At the HSE06 hybrid DFT level, a Si vacancy in 4H-SiC (4H polytype, charge -2, spin 1, on the quasi-cubic site of Si, about Cs symmetry, nucleus: C with 3 Si at 1.82 Å, 3.37 Å from the atom with the most spin, mean of 2 alike) (remark: not fully relaxed) shows a smallest-magnitude principal value of the ¹³C hyperfine tensor of 25.6 MHz, an A(¹³C) principal value (second largest in magnitude) of 26.4 MHz, a largest-magnitude principal value of the ¹³C hyperfine tensor of 92.5 MHz and a core-polarization contribution to the ¹³C isotropic hyperfine coupling constant of -25.7 MHz.